First-principles data

Within r2SCAN+rVV10, Cs2FeCrF8 (P-62m) is found to have a shear modulus of 22 GPa and a Young's modulus of 56 GPa.
tetragonal ReRu<sub>2</sub>B<sub>3</sub> (I4<sub>1</sub>md) was studied in r2SCAN, where its shear modulus equals 200 GPa and its Young's modulus equals 500 GPa.
Within r2SCAN, cubic FeScF<sub>6</sub> (Fm-3m) is found to have a shear modulus of 47 GPa and a Young's modulus of 123 GPa.
Within r2SCAN+rVV10, tetragonal TlAgS (P4/nmm) is found to have a shear modulus of 6 GPa and a Young's modulus of 17 GPa.
Within r2SCAN+rVV10, monoclinic W<sub>4</sub>Si<sub>8</sub>N<sub>16</sub>Se<sub>3</sub> (Pc) is found to have a shear modulus of 45 GPa and a Young's modulus of 112 GPa.
Within r2SCAN, GdCu2In (Fm-3m) is found to have a shear modulus of 39 GPa and a Young's modulus of 103 GPa.
Within r2SCAN, ScNiSi2 (Immm) is found to have a shear modulus of 78.4 GPa and a Young's modulus of 197 GPa.
Within r2SCAN+rVV10, RbBiS2 (R-3m) is found to have a shear modulus of 25 GPa and a Young's modulus of 63 GPa.
orthorhombic La<sub>3</sub>Cr<sub>4</sub>O<sub>12</sub> (Pmmm) was studied in PBE, where its shear modulus equals 92 GPa and its Young's modulus equals 237 GPa.
Within r2SCAN, tetragonal ScIn<sub>2</sub>Sn (I4/mmm) (spin-unpolarized) is found to have a shear modulus of 37 GPa and a Young's modulus of 93 GPa.
Within PBE, monoclinic Hf<sub>4</sub>Ta<sub>2</sub>V<sub>7</sub>Mo<sub>5</sub> (C2/m) is found to have a shear modulus of 58.7 GPa and a Young's modulus of 159 GPa.
orthorhombic NaAgS (Fddd) was studied in r2SCAN+rVV10, where its shear modulus equals 9 GPa and its Young's modulus equals 24 GPa.
Within PBE, AlB2-type terbium diboride is found to have a shear modulus of 145.5 GPa and a Young's modulus of 336 GPa.
NaCaScO3 (C2) was studied in r2SCAN, where its shear modulus equals 83.6 GPa and its Young's modulus equals 204 GPa.
Within PBE, alpha-sodium hydroxide (Cmcm) is found to have a shear modulus of 14.4 GPa and a Young's modulus of 35 GPa.
spinel LiTi<sub>2</sub>S<sub>4</sub> was studied in PBE, where its shear modulus equals 24 GPa and its Young's modulus equals 63 GPa.
Within r2SCAN, HfCuGa (P63/mmc) is found to have a shear modulus of 80 GPa and a Young's modulus of 202 GPa.
BaRu4B4 (P42/n) was studied in PBE, where its shear modulus equals 85 GPa and its Young's modulus equals 223 GPa.
Within r2SCAN, orthorhombic NaAl<sub>2</sub>F<sub>7</sub> (Imma) is found to have a shear modulus of 47.7 GPa and a Young's modulus of 112 GPa.
Within r2SCAN, tetragonal Th(SO<sub>4</sub>)(SeO<sub>4</sub>) (I-4m2) is found to have a shear modulus of 27 GPa and a Young's modulus of 73 GPa.
Na2GeN2 (Pbcn) (no spin) was studied in r2SCAN+rVV10, where its shear modulus equals 42 GPa and its Young's modulus equals 107 GPa.
trigonal Li<sub>2</sub>CeN<sub>2</sub> (P-3m1) was studied in r2SCAN, where its shear modulus equals 68 GPa and its Young's modulus equals 171 GPa.
Within r2SCAN, cubic Sc<sub>6</sub>ZnGaO<sub>2</sub> (Fm-3m) is found to have a shear modulus of 81 GPa and a Young's modulus of 195 GPa.
hexagonal Ti<sub>3</sub>Pd<sub>3</sub>Si<sub>2</sub>P (P-62m) was studied in r2SCAN, where its shear modulus equals 89 GPa and its Young's modulus equals 229 GPa.